Simulation summary

- Ga4AuRh3La2 (P-4m2), H_i^{0}, supercell size: 30 atoms: r2SCAN meta-GGA largest displacement of a host atom 0.162 Å
- Sn2Zn (Fm-3m), H_i^{0}, supercell size: 24 atoms: r2SCAN meta-GGA largest displacement of a host atom 0.219 Å
- Pd3V13 (Amm2), v_V^{0} (site 2 of 7), supercell size: 32 atoms: r2SCAN meta-GGA largest displacement of a host atom 0.086 Å
- GaTlF6 (R-3), V_F^{0}, supercell size: 32 atoms: r2SCAN meta-GGA largest displacement of a host atom 0.477 Å
- LiCaGaF6 (P312), neutral O interstitial, 27-atom cell: HSE06 hybrid DFT largest displacement of a host atom 1.139 Å
- Ga6RhY2 (P-3), N_i^{0}, supercell size: 27 atoms: r2SCAN meta-GGA largest displacement of a host atom 0.373 Å
- ZnHg3CdS5 (Cm), H_i^{0}, supercell size: 30 atoms: r2SCAN meta-GGA largest displacement of a host atom 0.996 Å
- Ba2MgF6 (P-3m1), neutral Li interstitial, 27-atom cell: r2SCAN meta-GGA largest displacement of a host atom 0.239 Å
- In3AlN2As2 (Pm), neutral As-on-In antisite (site 2 of 6), 32-atom cell: r2SCAN meta-GGA largest displacement of a host atom 0.465 Å
- Ge5Si7C4 (P1), V_Si^{0} (site 1 of 7), supercell size: 32 atoms: r2SCAN meta-GGA largest displacement of a host atom 1.897 Å
- AlGa5As5Sb (Pm), O_i^{0}, supercell size: 24 atoms: r2SCAN meta-GGA largest displacement of a host atom 0.528 Å
- W4YO12 (I4/mmm), W_i^{0}, supercell size: 34 atoms: r2SCAN meta-GGA largest displacement of a host atom 0.580 Å